When cubic W₃Cr (Fm3̄m) is calculated with r2SCAN+rVV10, the density of states within about 0.2 eV of the Fermi level is 0.434 states/eV per atom and the mean Fermi velocity is 4.429 10⁵ m/s.